According to HISS, a H interstitial defect in cubic BAs (N↑ − N↓ equivalent to 0 μB at q = +1 and 1 μB at q = 0) has a ΔQ (+1/0) of 1.61 amu^½ Å and a maximum atomic displacement between charge states +1 and 0 of 0.34 Å. According to HISS, B on Si's site in HfSiO4 in I41/amd (net spin 2 μB at charge +1 and 1 μB at charge 0) (remark: the same atoms are lower as another defect) has a ΔQ (+1/0) of 3.45 amu^½ Å and a maximum atomic displacement between charge states +1 and 0 of 0.39 Å. According to HSE06, B substituting for Ga neighboring a vacancy on the As sublattice in zinc-blende GaAs in F-43m, cubic (N↑ − N↓ equivalent to 0 μB at q = +3 and 1 μB at q = +2) (remark: one charge is never the lowest (negative U)) has a ΔQ (+3/+2) of 5.05 amu^½ Å and a maximum atomic displacement between charge states +3 and +2 of 0.38 Å. According to r2SCAN, a vacancy of In next to interstitial F in bixbyite In2O3 in Ia-3 (on the In site with 6 O neighbours at a mean 2.19 Å, net spin 1 μB at charge -1 and 0 μB at charge -2) (remark: one charge is never the lowest (negative U); the same atoms are lower as another defect; it has rearranged away from the named sites) has a ΔQ (-1/-2) of 13.02 amu^½ Å and a maximum atomic displacement between charge states -1 and -2 of 2.11 Å. According to DD-r2SCAN, Sb substituting for N in w-AlN (N↑ − N↓ equivalent to 2 μB at q = +2 and 1 μB at q = +1) (remark: the spin is unsure) has a ΔQ (+2/+1) of 1.33 amu^½ Å and a maximum atomic displacement between charge states +2 and +1 of 0.09 Å. According to HSE06, Si substituting for Hf neighboring W substituting for Hf in monoclinic HfO2 (net magnetization 1 μB (q = +1), 2 μB (q = 0), metastable geometry for q = 0) has a ΔQ (+1/0) of 1.79 amu^½ Å and a maximum atomic displacement between charge states +1 and 0 of 0.16 Å. At the r2SCAN level, Mn substituting for Ga neighboring a vacancy on the N sublattice in α-GaN (N↑ − N↓ equivalent to 3 μB at q = +2 and 4 μB at q = +1) shows a ΔQ (+2/+1) of 3.36 amu^½ Å and a maximum atomic displacement between charge states +2 and +1 of 0.24 Å. At the HSE06 level, H interstitial near the SiO2–Si(001) interface (host a-SiO2, depth from interface 1: 2.7 Å, bonded neighbors: 1 O at q = +1, 1 Si at q = -1) (remark: one site in one model; one charge is only metastable; its depth differs with its charge; this method missed its lab check; includes rebonding) shows a ΔQ (+1/0) of 5.2 amu^½ Å. According to HISS, Ni on Al's site in alpha-Al2O3 in R-3c (net spin 0 μB at charge +1 and 1 μB at charge 0) has a ΔQ (+1/0) of 1.27 amu^½ Å and a maximum atomic displacement between charge states +1 and 0 of 0.15 Å. At the HISS level, Ca substituting for Ga neighboring a vacancy on the Ga sublattice in beta-Ga2O3 in C2/m, monoclinic (Ga sites: CN = 4 to O, d_avg = 1.84 Å, and CN = 4 to O, d_avg = 1.84 Å, M = 3 μB (q = +3), 4 μB (q = +2)) (remark: it has rearranged away from the named sites; the same atoms are lower as another defect; the spin is unsure; one charge is never the lowest (negative U)) shows a ΔQ (+3/+2) of 4.58 amu^½ Å and a maximum atomic displacement between charge states +3 and +2 of 0.71 Å. At the HSE06 level, Ru substituting for Zn in wurtzite ZnO in P6_3mc, hexagonal (N↑ − N↓ equivalent to 5 μB at q = +1 and 4 μB at q = 0) shows a ΔQ (+1/0) of 2.55 amu^½ Å and a maximum atomic displacement between charge states +1 and 0 of 0.19 Å. According to r2SCAN, Pd substituting for Mg in rock-salt MgO (N↑ − N↓ equivalent to 1 μB at q = -1 and 0 μB at q = -2) has a ΔQ (-1/-2) of 3.55 amu^½ Å and a maximum atomic displacement between charge states -1 and -2 of 0.30 Å.